Simulation summary

According to DFT (r2SCAN), an O atom (bonded to 3 In; 3.24 Å from the defect) at an O vacancy holding two H (charge 0; as two H on metals; the missing O was bonded to 2 In and 2 Zn; nearest metals Zn at 2.0 Å, In at 2.1 Å, In at 2.2 Å, Zn at 2.5 Å and Zn at 3.4 Å) in a-In–Ga–Zn–O with cation ratio In:Ga:Zn = 2:1:1 (remark: such values missed their lab check; a learned potential made the glass) has a quadrupole coupling C_Q of ¹⁷O of 4.93 MHz and a field-gradient asymmetry η of 0.52. At the LAK on r2SCAN geometries level, an O atom (bonded to 1 In, 1 Ga and 1 Zn; 3.10 Å from the defect) at interstitial H (charge -1; as H on metal; nearest metals Ga at 1.6 Å, In at 2.0 Å, Ga at 2.9 Å, Ga at 3.1 Å and Ga at 3.1 Å) in amorphous InGaZnO4 of low density (5.24 g/cm³) (remark: such values missed their lab check; a learned potential made the glass; usually not the lowest form at this charge) shows a quadrupole coupling C_Q of ¹⁷O of 4.72 MHz. At the LAK on r2SCAN geometries level, an O atom (bonded to 1 In and 2 Ga at 1.85 to 2.15 Å) in a-In–Ga–Zn–O with cation ratio In:Ga:Zn = 1:3:2 (quenched, defect-free, sample ID 3) (remark: such values missed their lab check; a learned potential made the glass) shows a quadrupole coupling C_Q of ¹⁷O of 4.18 MHz. According to LAK on r2SCAN geometries, an O atom (bonded to 4 Zn; 3.49 Å from the defect) at an O vacancy (charge 0; the missing O was bonded to 4 Zn; nearest metals Zn at 1.5 Å, Zn at 1.8 Å, Zn at 2.0 Å, Zn at 2.4 Å and Zn at 3.2 Å) in indium zinc oxide (amorphous, 1 In per 5 Zn) (remark: such values missed their lab check; a learned potential made the glass) has a quadrupole coupling C_Q of ¹⁷O of 3.00 MHz. At the DFT (r2SCAN) level, an O atom (bonded to 4 In; 3.21 Å from the defect) at an O vacancy (charge 0; the missing O was bonded to 3 In; nearest metals In at 1.9 Å, In at 2.0 Å, In at 2.3 Å, In at 3.5 Å and In at 3.8 Å) in a-In–Ga–Zn–O with cation ratio In:Ga:Zn = 10:1:1 (remark: such values missed their lab check; a learned potential made the glass; it may ionize in a larger cell) shows a quadrupole coupling C_Q of ¹⁷O of 1.36 MHz and a field-gradient asymmetry η of 0.43. At the r2SCAN with semicore states level, an O atom (bonded to 3 In and 1 Zn at 1.93 to 2.61 Å) in a-In–Ga–Zn–O with cation ratio In:Ga:Zn = 2:2:1 (quenched, defect-free, sample ID 8) (remark: such values missed their lab check; a learned potential made the glass) shows a quadrupole coupling C_Q of ¹⁷O of 2.24 MHz. According to HSE06 on r2SCAN geometries, an O atom (bonded to 2 In and 1 Ga at 1.84 to 2.26 Å) in amorphous In-Ga-Zn oxide (In:Ga:Zn = 1:2:1) (defect-free, quenched sample 2) (remark: such values missed their lab check; a learned potential made the glass; the sign means little, as η is near 1) has a quadrupole coupling C_Q of ¹⁷O of 4.08 MHz. At the DFT (r2SCAN) level, an O atom (bonded to 2 In and 2 Ga at 1.87 to 2.47 Å) in a-In–Ga–Zn–O with cation ratio In:Ga:Zn = 4:2:3 (quenched, defect-free, sample ID 3) (remark: such values missed their lab check; a learned potential made the glass) shows a quadrupole coupling C_Q of ¹⁷O of -2.70 MHz and a field-gradient asymmetry η of 0.82. At the DFT (r2SCAN) level, an O atom (bonded to 2 In and 2 Zn; 2.88 Å from the defect) at an O vacancy (charge 0; the missing O was bonded to 1 In and 3 Zn; nearest metals Zn at 1.6 Å, Zn at 1.8 Å, In at 1.9 Å, Zn at 3.1 Å and Zn at 3.2 Å) in amorphous In-Zn oxide (In:Zn = 1:3) (remark: such values missed their lab check; a learned potential made the glass; it may ionize in a larger cell) shows a quadrupole coupling C_Q of ¹⁷O of -2.08 MHz and a field-gradient asymmetry η of 0.23.